{"compound": "Ba2IrPdZn6", "space_group": "Fm-3m", "method": "r²SCAN", "mean atoms-in-molecules (AIM) basin volume for Ba [Å3]": 28.0, "mean atoms-in-molecules (AIM) basin volume for Ir [Å3]": 26.8, "mean atoms-in-molecules (AIM) basin volume for Pd [Å3]": 23.4, "mean atoms-in-molecules (AIM) basin volume for Zn [Å3]": 21.0}
{"compound": "NbVGa", "space_group": "Imma", "method": "r²SCAN", "mean atoms-in-molecules (AIM) basin volume for Nb [Å3]": 17.2, "mean atoms-in-molecules (AIM) basin volume for V [Å3]": 12.5, "mean atoms-in-molecules (AIM) basin volume for Ga [Å3]": 16.3}
{"compound": "UFe8Al4", "space_group": "I4/mmm", "method": "r²SCAN", "mean atoms-in-molecules (AIM) basin volume for U [Å3]": 20.4, "mean atoms-in-molecules (AIM) basin volume for Fe [Å3]": 14.5, "mean atoms-in-molecules (AIM) basin volume for Al [Å3]": 11.0}
{"compound": "Cs3K3Te2Se4", "space_group": "P-62m", "method": "r2SCAN+rVV10", "mean atoms-in-molecules (AIM) basin volume for Cs [Å3]": 41.0, "mean atoms-in-molecules (AIM) basin volume for K [Å3]": 24.0, "mean atoms-in-molecules (AIM) basin volume for Te [Å3]": 55.8, "mean atoms-in-molecules (AIM) basin volume for Se [Å3]": 43.2}
{"compound": "WMoFeB2", "space_group": "Imm2", "method": "r²SCAN", "mean atoms-in-molecules (AIM) basin volume for W [Å3]": 13.1, "mean atoms-in-molecules (AIM) basin volume for Mo [Å3]": 12.4, "mean atoms-in-molecules (AIM) basin volume for Fe [Å3]": 9.8, "mean atoms-in-molecules (AIM) basin volume for B [Å3]": 8.2}
{"compound": "ScHf4TaGe4", "space_group": "P4/m", "method": "r²SCAN", "mean atoms-in-molecules (AIM) basin volume for Sc [Å3]": 12.0, "mean atoms-in-molecules (AIM) basin volume for Hf [Å3]": 16.1, "mean atoms-in-molecules (AIM) basin volume for Ta [Å3]": 19.8, "mean atoms-in-molecules (AIM) basin volume for Ge [Å3]": 22.0}
{"compound": "Cs5IBr4", "space_group": "I4/mmm", "method": "r2SCAN+rVV10", "mean atoms-in-molecules (AIM) basin volume for Cs [Å3]": 41.4, "mean atoms-in-molecules (AIM) basin volume for I [Å3]": 59.4, "mean atoms-in-molecules (AIM) basin volume for Br [Å3]": 49.9}
{"compound": "WIr2", "space_group": "Cmcm", "method": "r²SCAN", "mean atoms-in-molecules (AIM) basin volume for W [Å3]": 12.4, "mean atoms-in-molecules (AIM) basin volume for Ir [Å3]": 15.7}
{"compound": "Na2CeUS4", "space_group": "P2/m", "method": "r²SCAN", "mean atoms-in-molecules (AIM) basin volume for Na [Å3]": 9.6, "mean atoms-in-molecules (AIM) basin volume for Ce [Å3]": 20.4, "mean atoms-in-molecules (AIM) basin volume for U [Å3]": 21.4, "mean atoms-in-molecules (AIM) basin volume for S [Å3]": 33.7}
{"compound": "Ca3Au6Zn5", "space_group": "Pmmn", "method": "r²SCAN", "mean atoms-in-molecules (AIM) basin volume for Ca [Å3]": 13.6, "mean atoms-in-molecules (AIM) basin volume for Au [Å3]": 25.6, "mean atoms-in-molecules (AIM) basin volume for Zn [Å3]": 15.3}
{"compound": "Cu4SiP10", "space_group": "R3m", "method": "r²SCAN", "mean atoms-in-molecules (AIM) basin volume for Cu [Å3]": 13.8, "mean atoms-in-molecules (AIM) basin volume for Si [Å3]": 15.4, "mean atoms-in-molecules (AIM) basin volume for P [Å3]": 17.9}
{"compound": "C13H19N3O2", "space_group": "P21", "method": "r2SCAN+rVV10", "mean atoms-in-molecules (AIM) basin volume for C [Å3]": 8.1, "mean atoms-in-molecules (AIM) basin volume for H [Å3]": 6.8, "mean atoms-in-molecules (AIM) basin volume for O [Å3]": 13.7, "mean atoms-in-molecules (AIM) basin volume for N [Å3]": 12.5}
{"compound": "Bi2MgMnS4Cl2", "space_group": "C2/m", "method": "r²SCAN", "mean atoms-in-molecules (AIM) basin volume for Bi [Å3]": 23.0, "mean atoms-in-molecules (AIM) basin volume for Mg [Å3]": 5.8, "mean atoms-in-molecules (AIM) basin volume for Mn [Å3]": 11.6, "mean atoms-in-molecules (AIM) basin volume for S [Å3]": 26.1, "mean atoms-in-molecules (AIM) basin volume for Cl [Å3]": 30.6}
{"compound": "CsNaHgSe", "space_group": "P4/nmm", "method": "r2SCAN+rVV10", "mean atoms-in-molecules (AIM) basin volume for Cs [Å3]": 37.3, "mean atoms-in-molecules (AIM) basin volume for Na [Å3]": 9.9, "mean atoms-in-molecules (AIM) basin volume for Hg [Å3]": 39.0, "mean atoms-in-molecules (AIM) basin volume for Se [Å3]": 48.3}
{"compound": "Ba3Mg3Zn8", "space_group": "Immm", "method": "r²SCAN", "mean atoms-in-molecules (AIM) basin volume for Ba [Å3]": 27.3, "mean atoms-in-molecules (AIM) basin volume for Mg [Å3]": 14.1, "mean atoms-in-molecules (AIM) basin volume for Zn [Å3]": 26.1}
{"compound": "ZnCo3F8", "space_group": "C222", "method": "r2SCAN+U", "mean atoms-in-molecules (AIM) basin volume for Zn [Å3]": 8.7, "mean atoms-in-molecules (AIM) basin volume for Co [Å3]": 9.7, "mean atoms-in-molecules (AIM) basin volume for F [Å3]": 14.8}
{"compound": "Ba3Cu2Ga3", "space_group": "C2/m", "method": "r²SCAN", "mean atoms-in-molecules (AIM) basin volume for Ba [Å3]": 30.3, "mean atoms-in-molecules (AIM) basin volume for Cu [Å3]": 20.0, "mean atoms-in-molecules (AIM) basin volume for Ga [Å3]": 32.5}
{"compound": "CePdSn", "space_group": "Pnma", "method": "r²SCAN", "mean atoms-in-molecules (AIM) basin volume for Ce [Å3]": 22.0, "mean atoms-in-molecules (AIM) basin volume for Pd [Å3]": 23.9, "mean atoms-in-molecules (AIM) basin volume for Sn [Å3]": 25.4}
{"compound": "Ca2Co(CN)2", "space_group": "Ibam", "method": "r²SCAN", "mean atoms-in-molecules (AIM) basin volume for Ca [Å3]": 12.2, "mean atoms-in-molecules (AIM) basin volume for Co [Å3]": 12.4, "mean atoms-in-molecules (AIM) basin volume for C [Å3]": 9.9, "mean atoms-in-molecules (AIM) basin volume for N [Å3]": 15.4}
{"compound": "YAuZnGa2", "space_group": "I-4m2", "method": "r²SCAN", "mean atoms-in-molecules (AIM) basin volume for Y [Å3]": 16.7, "mean atoms-in-molecules (AIM) basin volume for Au [Å3]": 24.5, "mean atoms-in-molecules (AIM) basin volume for Zn [Å3]": 15.6, "mean atoms-in-molecules (AIM) basin volume for Ga [Å3]": 18.3}
{"compound": "Y3O", "space_group": "R-3c", "method": "r²SCAN", "mean atoms-in-molecules (AIM) basin volume for Y [Å3]": 26.5, "mean atoms-in-molecules (AIM) basin volume for O [Å3]": 13.8}
{"compound": "C14H18Cl2N2", "space_group": "C2", "method": "r2SCAN+rVV10", "mean atoms-in-molecules (AIM) basin volume for C [Å3]": 10.5, "mean atoms-in-molecules (AIM) basin volume for H [Å3]": 5.0, "mean atoms-in-molecules (AIM) basin volume for N [Å3]": 13.5, "mean atoms-in-molecules (AIM) basin volume for Cl [Å3]": 34.8}
{"compound": "Ti2Pt9Sb", "space_group": "P4/mmm", "method": "r²SCAN", "mean atoms-in-molecules (AIM) basin volume for Ti [Å3]": 8.8, "mean atoms-in-molecules (AIM) basin volume for Pt [Å3]": 17.1, "mean atoms-in-molecules (AIM) basin volume for Sb [Å3]": 15.8}
{"compound": "Ni2MnGe", "space_group": "P4/mmm", "method": "r²SCAN", "mean atoms-in-molecules (AIM) basin volume for Ni [Å3]": 11.9, "mean atoms-in-molecules (AIM) basin volume for Mn [Å3]": 10.3, "mean atoms-in-molecules (AIM) basin volume for Ge [Å3]": 14.2}
{"compound": "Sr2Rh4Sn3Sb", "space_group": "P-4m2", "method": "r²SCAN", "mean atoms-in-molecules (AIM) basin volume for Sr [Å3]": 18.8, "mean atoms-in-molecules (AIM) basin volume for Rh [Å3]": 23.4, "mean atoms-in-molecules (AIM) basin volume for Sn [Å3]": 22.3, "mean atoms-in-molecules (AIM) basin volume for Sb [Å3]": 23.9}
{"compound": "Na6ZnTe4", "space_group": "P63mc", "method": "r2SCAN+rVV10", "mean atoms-in-molecules (AIM) basin volume for Na [Å3]": 10.8, "mean atoms-in-molecules (AIM) basin volume for Zn [Å3]": 16.2, "mean atoms-in-molecules (AIM) basin volume for Te [Å3]": 59.0}
{"compound": "Cs3Cd(NO3)I4", "space_group": "Pnma", "method": "r2SCAN+rVV10", "mean atoms-in-molecules (AIM) basin volume for Cs [Å3]": 38.7, "mean atoms-in-molecules (AIM) basin volume for Cd [Å3]": 21.7, "mean atoms-in-molecules (AIM) basin volume for N [Å3]": 6.1, "mean atoms-in-molecules (AIM) basin volume for I [Å3]": 54.4, "mean atoms-in-molecules (AIM) basin volume for O [Å3]": 17.4}
{"compound": "Y2MgSe3", "space_group": "I4/mmm", "method": "r²SCAN", "mean atoms-in-molecules (AIM) basin volume for Y [Å3]": 16.2, "mean atoms-in-molecules (AIM) basin volume for Mg [Å3]": 6.4, "mean atoms-in-molecules (AIM) basin volume for Se [Å3]": 33.0}
{"compound": "Ba2VS3F2", "space_group": "Pnma", "method": "r²SCAN", "mean atoms-in-molecules (AIM) basin volume for Ba [Å3]": 24.5, "mean atoms-in-molecules (AIM) basin volume for V [Å3]": 10.8, "mean atoms-in-molecules (AIM) basin volume for S [Å3]": 31.7, "mean atoms-in-molecules (AIM) basin volume for F [Å3]": 14.7}
{"compound": "C22H14N4O4", "space_group": "P-1", "method": "r2SCAN+rVV10", "mean atoms-in-molecules (AIM) basin volume for C [Å3]": 10.9, "mean atoms-in-molecules (AIM) basin volume for H [Å3]": 5.6, "mean atoms-in-molecules (AIM) basin volume for O [Å3]": 15.5, "mean atoms-in-molecules (AIM) basin volume for N [Å3]": 10.5}
{"compound": "LiGaH3", "space_group": "P2_1/c", "method": "r²SCAN", "mean atoms-in-molecules (AIM) basin volume for Li [Å3]": 3.9, "mean atoms-in-molecules (AIM) basin volume for Ga [Å3]": 18.6, "mean atoms-in-molecules (AIM) basin volume for H [Å3]": 12.0}
{"compound": "C14H14OSe", "space_group": "P-1", "method": "r2SCAN+rVV10", "mean atoms-in-molecules (AIM) basin volume for C [Å3]": 10.5, "mean atoms-in-molecules (AIM) basin volume for H [Å3]": 6.3, "mean atoms-in-molecules (AIM) basin volume for O [Å3]": 15.8, "mean atoms-in-molecules (AIM) basin volume for Se [Å3]": 27.5}